Simulation summary

We ran r²SCAN+D3(BJ) on C$_{12}$H$_{12}$S$_4$ (space group P2$_1$/c) (remark: without LO-TO splitting) and found that its top zone-centre optical mode is 3116 cm⁻¹.
We ran MACE-MPA-0 (machine-learned potential) on Co$_5$Fe$_2$Ni$_3$ (space group C2/m) and found that its G$_{Hill}$ is 89.44 GPa, its aggregate Young's modulus Y (VRH) is 230.8 GPa, its Poisson's ratio from the Hill-averaged bulk and shear moduli is 0.290, its longitudinal sound velocity v$_l$ (polycrystalline) is 5.911 km/s, its v$_t$ (polycrystal) is 3.214 km/s and its θ$_D$^el is 477.5 K.
When FeIr$_3$Pd$_3$Pt (space group Pmm2) is calculated with SevenNet-0 (machine-learned potential), the lowest q = 0 optical phonon frequency ν$_{opt}$ (minus sign if imaginary) is 45.16 cm⁻¹.
We ran DFT-HSE06 on C5H10N2NiO8 (space group P-1) (at 4 GPa) and found that its highest spin moment of any atom is 1.748 μB.
We ran SevenNet-0 (machine-learned potential) on MgPtF6 (space group P-31c) and found that its average volume per atom is 12.8 Å³/atom.
We ran DFT-PBEsol on Ba$_2$O$_6$SnTi (space group Fm-3m) (-4.5% strain applied along the [110] axis) and found that its average volume per atom is 13.0 Å³/atom.
When Ti3NbRu3Co (space group P4mm) is calculated with DFT-r2SCAN, the elastic tensor component C$_{13}$ is 146.4 GPa, the elastic tensor component C$_{33}$ is 355.3 GPa, the elastic tensor component C$_{44}$ is 90.57 GPa, the highest spin moment of any atom is 1.670 μB, the Poisson's ratio from the Hill-averaged bulk and shear moduli is 0.298 and the longitudinal sound velocity v$_l$ (polycrystalline) is 6.404 km/s.
We ran SCAN on PtSe$_2$ (platinum diselenide) (space group P2$_1$/c) (remark: doubtful: it includes the strain energy of another functional's geometry) and found that its ΔH$_f$ is -0.36 eV per atom.